DFT results

clean monoclinic HfO₂(1̄11) surface, one impact of a neutral 25 eV O atom, incidence: normal, impact parameters: 0.80 Å (O, 1.2 Å deep) and 1.59 Å (Hf, 1.2 Å deep), slab temperature: 0 K, depth origin: topmost host atom, positive downward | r2SCAN molecular dynamics (remark: one trajectory, not a mean) | kinetic energy of the slab (at 0.5 fs): 0.00 eV | kinetic energy of the slab (at 4.1 fs): 0.00 eV | kinetic energy of the slab (at 7.7 fs): 0.00 eV | kinetic energy of the slab (at 11.3 fs): 0.01 eV | kinetic energy of the slab (at 15 fs): 0.06 eV | kinetic energy of the slab (at 18.7 fs): 1.44 eV
initially bare Si(100), with buckled dimers (p(2×2)), after adding 10.2 Cl per nm², one impact of a neutral 5 eV H atom, incident along the normal, aimed at a point 0.1 Å from the highest Si atom, on a line that passes 1.85 Å from Cl 1.0 Å above the top and 0.10 Å from Si at the top, slab at 0 K, depths below the host's highest atom, negative above it | r2SCAN molecular dynamics (remark: one trajectory, not a mean) | kinetic energy of the slab (at 0.3 fs): 0.00 eV | kinetic energy of the slab (at 2.3 fs): 0.00 eV | kinetic energy of the slab (at 4.4 fs): 0.00 eV | kinetic energy of the slab (at 6.6 fs): 0.00 eV | kinetic energy of the slab (at 8.9 fs): 0.10 eV | kinetic energy of the slab (at 10.6 fs): 0.40 eV